Simulation summary

La6NiPt2 (space group P2_1/c); DFT-r2SCAN; mean Bader basin volume (La): 29.8 Å³; mean Bader basin volume (Ni): 24.7 Å³; mean Bader basin volume (Pt): 35.8 Å³
SrMg2Sn2O7 (space group I4/mmm); DFT-r2SCAN; quadrupole coupling size (Mg): 6.14 MHz; highest NQR line (Mg): 1.84 MHz; field gradient Vzz (Sn): -3.86 ×10²¹ V/m²; field gradient's asymmetry (Sn): 0.00
Sc8MgZr2 (space group C2/m); DFT-r2SCAN; plasma frequency: 1.44 eV; rms Fermi velocity: 1.36 ×10⁵ m/s; resistivity times mean free path: 35.4 ×10⁻¹⁶ Ω m²; lowest plasma frequency: 1.16 eV; highest plasma frequency: 1.84 eV; resistivity times mean free path along best axis: 22.7 ×10⁻¹⁶ Ω m²
LiCr5Se8 (space group Cm); DFT-r2SCAN; energy above hull: 25 meV/atom; cohesive energy: 3.69 eV/atom; density: 4.82 g/cm³
MgNbPt2 (space group P4/mmm); DFT-r2SCAN; elastic constant (C11): 342 GPa; elastic constant (C12): 74.1 GPa; elastic constant (C13): 128 GPa; elastic constant (C33): 248 GPa; elastic constant (C44): 119 GPa; elastic constant (C66): 68.8 GPa
NaEu3Ti4O12 (space group Pm); DFT-r2SCAN; formation energy: -3.35 eV per atom
Ca2AgAu3 (space group Cm); DFT-r2SCAN; interband ε2 (3 eV): 5.8; interband ε2 (5 eV): 5.0
RbFeSbF6 (space group P1); DFT-HSE06; sizes of the largest moments within atomic spheres (Fe): 3.37 μB
CaAuBi (space group P6_3mc); r²SCAN+rVV10; field gradient Vzz (Ca): 0.82 ×10²¹ V/m²; field gradient's asymmetry (Ca): 0.00; quadrupole coupling size (Ca): 0.812 MHz; highest NQR line (Ca): 0.174 MHz; field gradient Vzz (Bi): 3.66 ×10²¹ V/m²; field gradient's asymmetry (Bi): 0.00
Ni9GaAs2 (space group P4/mmm); DFT-r2SCAN; mean Bader basin volume (Ni): 10.5 Å³; mean Bader basin volume (Ga): 11.1 Å³; mean Bader basin volume (As): 13.8 Å³
BaB2Se4 (space group Cc); r²SCAN+rVV10; hole mass (at 6° from [101]): 1.0 m_e; hole mass (along b): 2.8 m_e; hole mass (along [10−1]): 2.9 m_e
UFeH6 (space group C2/m); DFT-HSE06; theoretical band gap: 2.39 eV